Simulation summary

* Al₅W (P6₃22, no. 182), nearest-neighbor Cᵢ–V(Al) pair, Al(6g) vacancy: LAK + defect scattering theory (remark: not checked against measurements; only the initial slope, as a whole at.% may add far less) residual resistivity in the dilute limit (averaged over directions) 50.6 μΩ cm per at.%
* scandium trialuminide (Al₃Sc) (Pm3̄m, no. 221), nearest-neighbor Nᵢ–V(Al) pair: PBEsol + defect scattering theory (remark: not checked against measurements) residual resistivity in the dilute limit 20.0 μΩ cm per at.%
* niobium (Nb) (Im3̄m, no. 229), nearest-neighbor Nᵢ–V(Nb) pair: RPBE + defect scattering theory residual resistivity in the dilute limit 8.38 μΩ cm per at.%
* Ti5Si3 (P63/mcm), added Ti atom, having taken the site of one Si, which it pushed off: r2SCAN + defect scattering theory (remark: not checked against measurements; only the initial slope, as a whole at.% may add far less; less reliable, as a host atom has left its site) residual resistivity in the dilute limit (averaged over directions) 119 μΩ cm per at.%, residual resistivity in the dilute limit (along a) 151 μΩ cm per at.%, residual resistivity in the dilute limit (along c) 54.8 μΩ cm per at.%
* PdAl (P2₁3, no. 198), nearest-neighbor Oᵢ–V(Al) pair: LAK + defect scattering theory (remark: not checked against measurements; only metastable, as the same atoms are lower as a pair) residual resistivity in the dilute limit 61.7 μΩ cm per at.%
* Al3Ta (I4/mmm), added Ta atom, having taken the site of one Al, which it pushed off, D022 structure: RPBE + defect scattering theory (remark: not checked against measurements; only the initial slope, as a whole at.% may add far less; may not be converged with the cell's size; a host atom left its site as it relaxed; spin-orbit coupling would change it) residual resistivity in the dilute limit (averaged over directions) 161 μΩ cm per at.%
* Al2Lu (Fd-3m), interstitial C next to a vacancy of Lu: PBEsol + defect scattering theory (remark: not checked against measurements; a host atom left its site as it relaxed) residual resistivity in the dilute limit 58.8 μΩ cm per at.%
* IrAl (Pm3̄m, no. 221), N at a vacancy of Ir near Ir on Al's site: PBEsol + defect scattering theory (remark: not checked against measurements; spin-orbit coupling would change it) residual resistivity in the dilute limit 111 μΩ cm per at.%